Computed values

When Sb4Se3S3 [Pmc21] is calculated with a photovoltaic cell's simulation (drift-diffusion, with HSE06's gap and AMSET on r2SCAN's bands) (remark: without piezoelectric scattering), the optical-to-electrical conversion efficiency under 405 nm laser irradiation is 26.2 %, the fill factor under 405 nm laser illumination is 82 % and the zero-bias spectral responsivity (SR) at a laser wavelength of 405 nm is 327 mA/W.
When Mg$_{3}$WN$_{4}$ [Pmn2$_{1}$, orthorhombic] is calculated with a photovoltaic cell's simulation (drift-diffusion, with HSE06's gap and AMSET on r2SCAN's bands), the optical-to-electrical conversion efficiency under 405 nm laser irradiation is 0.00 %.
When LaGaTe$_{2}$ [R$\bar{3}$m, rhombohedral] (light: 405, lifetime: 1, gap: HSE06, bands: semilocal) is calculated with a photovoltaic cell's simulation (drift-diffusion, with HSE06's gap and AMSET on r2SCAN's bands), the optical-to-electrical conversion efficiency under 405 nm laser irradiation is 6.12 %, the open-circuit voltage (V$_{OC}$) at a laser wavelength of 405 nm is 0.30 V, the zero-bias spectral responsivity (SR) at a laser wavelength of 405 nm is 327 mA/W and the fill factor under 405 nm laser illumination is 63 %.
When K$_{2}$MoS$_{4}$ [Pnma, orthorhombic] is calculated with a photovoltaic cell's simulation (drift-diffusion, with HSE06's gap and AMSET on r2SCAN's bands), the optical-to-electrical conversion efficiency under 405 nm laser irradiation is 46.9 %, the fill factor under 405 nm laser illumination is 87 %, the zero-bias spectral responsivity (SR) at a laser wavelength of 405 nm is 326 mA/W and the open-circuit voltage (V$_{OC}$) at a laser wavelength of 405 nm is 1.65 V.
When Ti3Sn7O20 [Cmmm] is calculated with a photovoltaic cell's simulation (drift-diffusion, with HSE06's gap and AMSET on r2SCAN's bands), the optical-to-electrical conversion efficiency under 405 nm laser irradiation is 0.00 %.
We ran a photovoltaic cell's simulation (drift-diffusion, with HSE06's gap and AMSET on r2SCAN's bands) on Ga$_{2}$AlTe$_{3}$ [C2/m, monoclinic] and found that its optical-to-electrical conversion efficiency under 405 nm laser irradiation is 39.8 %, its fill factor under 405 nm laser illumination is 87 %, its zero-bias spectral responsivity (SR) at a laser wavelength of 405 nm is 326 mA/W and its open-circuit voltage (V$_{OC}$) at a laser wavelength of 405 nm is 1.41 V.
We ran a photovoltaic cell's simulation (drift-diffusion, with HSE06's gap and AMSET on r2SCAN's bands) on Mg$_{3}$MoN$_{4}$ [Pmn2$_{1}$, orthorhombic] and found that its optical-to-electrical conversion efficiency under 405 nm laser irradiation is 0.00 %.
When Ag$_{2}$BeSiTe$_{4}$ [I$\bar{4}$, tetragonal] is calculated with a photovoltaic cell's simulation (drift-diffusion, with HSE06's gap and AMSET on r2SCAN's bands), the optical-to-electrical conversion efficiency under 405 nm laser irradiation is 31.3 %, the fill factor under 405 nm laser illumination is 85 %, the zero-bias spectral responsivity (SR) at a laser wavelength of 405 nm is 326 mA/W and the open-circuit voltage (V$_{OC}$) at a laser wavelength of 405 nm is 1.13 V.
When MgMo$_{3}$S$_{4}$ [P$\bar{1}$, triclinic] is calculated with a photovoltaic cell's simulation (drift-diffusion, with HSE06's gap and AMSET on r2SCAN's bands), the optical-to-electrical conversion efficiency under 405 nm laser irradiation is 39.1 %, the fill factor under 405 nm laser illumination is 86 %, the zero-bias spectral responsivity (SR) at a laser wavelength of 405 nm is 327 mA/W and the open-circuit voltage (V$_{OC}$) at a laser wavelength of 405 nm is 1.39 V.